r2SCAN meta-GGA predicts that In5S8 (No. 216) has a mean Bader charge (In) of 1.43 e and a mean Bader charge (S) of -0.89 e.
r2SCAN shifted to the HSE06 gap predicts that Li2CeN2 (No. 164) has a refractive index at 589 nm (across c) of 2.94 and a refractive index at 589 nm (along c) of 2.56.
r2SCAN meta-GGA gives Ba3Y2MoO9 (No. 15) a density of 5.96 g/cm³.
r2SCAN meta-GGA predicts that BaPuO4 (Pbcm) has a volume of 15.8 Å³ per atom.
r2SCAN+rVV10 predicts that K4Na2BiP (P-6m2) has a field gradient Vzz (Bi) of 10.7 ×10²¹ V/m², a field gradient's asymmetry (Bi) of 0.00, a quadrupole coupling size (Bi) of 109 MHz, a highest NQR line (Bi) of 18.2 MHz, a field gradient Vzz (P) of -1.29 ×10²¹ V/m² and a field gradient's asymmetry (P) of 0.00.
r2SCAN meta-GGA gives La6RhPt2 (P21/c) a mean Bader charge (La) of 0.99 e, a mean Bader charge (Rh) of -1.75 e and a mean Bader charge (Pt) of -2.10 e.
r2SCAN meta-GGA gives B2 TiPt (No. 221) (remark: elastically unstable) a density of 12.8 g/cm³.
r2SCAN meta-GGA gives SbTe3O8 (No. 206) a field gradient Vzz (Sb) of -2.18 ×10²¹ V/m², a field gradient's asymmetry (Sb) of 0.00, a quadrupole coupling size (Sb) of 28.6 MHz, a highest NQR line (Sb) of 8.58 MHz, a field gradient Vzz (Te) of -45.3 ×10²¹ V/m² and a field gradient's asymmetry (Te) of 0.56.
r2SCAN meta-GGA predicts that Sc4PbC2Bi (No. 187) has an interband ε2 (0.5 eV) of 8.4, an interband ε2 (0.75 eV) of 31, an interband ε2 (1 eV) of 33, an interband ε2 (1.25 eV) of 18, an interband ε2 (1.5 eV) of 12 and an interband ε2 (2 eV) of 17.
r2SCAN meta-GGA predicts that Rh3CuIn2 (No. 123) has a reflectance (450 nm) of 52 %, a reflectance (550 nm) of 56 %, a reflectance (633 nm) of 56 % and a reflectance (650 nm) of 56 %.
r2SCAN meta-GGA predicts that Ce2GeTaN5 (No. 36) has an energy of formation of -1.24 eV per atom.
r2SCAN meta-GGA gives HfPd4Zn2Ga (No. 123) an electrons per atom (filled shells, Ga 4s) of 1.2, a band centre from the Fermi level (filled shells, Ga 4s) of -7.49 eV, an electrons per atom (filled shells, Ga 4p) of 2.6 and a band centre from the Fermi level (filled shells, Ga 4p) of -3.82 eV.